With HSE, we obtain for orthorhombic Ga12 S1 Sb6 Sn3 Te2 (Fmm2) an E_mix (ref. Ga4SnSb2Te and Ga4SnSb2S, both Fmm2) of 4.405 meV per atom.